Calculated properties

C interstitial defect in the vicinity of the nitrided SiO2/4H-SiC{0001} polar-face interface, 5.6 Å into the amorphous SiO2 from interface 1, the Si face, (0001), of 4H-SiC against nitrided SiO2, bonded to 1 O + 1 Si at charge +2, bonded to 1 O + 2 Si at charge -1 by HISS (remark: one site in one model; includes a wider rearrangement of the stack; the same calculation in HSE06 missed its lab check) -> transition level above valence band of 4H-SiC (+1/0) 0.03 eV, transition level above valence band of 4H-SiC (0/-1) 3.44 eV